[r2SCAN+U+rVV10] trigonal CsDyVBr6 (P312, No. 149): μ_net without 4f moments = 3 μB per formula unit, magnetization excluding 4f moments = 0.10 T
[r²SCAN] tetragonal NdMnGe (P4/nmm, No. 129): μ_net without 4f moments = 0.00 μB per formula unit
[r²SCAN] monoclinic Tb2Cr2C3 (C2/m, No. 12): μ_net without 4f moments = 0.00 μB per formula unit
[r²SCAN] tetragonal ErCo2Ge2 (I4/mmm, No. 139): μ_net without 4f moments = 0.00 μB per formula unit
[r²SCAN] hexagonal Pr2Co7B3 (P6/mmm, No. 191): μ_net without 4f moments = 5.36 μB per formula unit, magnetization excluding 4f moments = 0.43 T, spin polarization P at E_F (%, excl. 4f moments) = -53
[r2SCAN+rVV10] Ho5PdSb2 (Pnma): μ_net without 4f moments = 0.91 μB per formula unit, magnetization excluding 4f moments = 0.051 T, spin polarization P at E_F (%, excl. 4f moments) = 6
[r²SCAN] orthorhombic NdCrB4 (Pbam, No. 55): μ_net without 4f moments = 0.00 μB per formula unit
[r2SCAN+U] BaTb2NiO5 (Immm): μ_net without 4f moments = 0.00 μB per formula unit
[r²SCAN] orthorhombic DyCoSi (Pnma, No. 62): μ_net without 4f moments = 0.00 μB per formula unit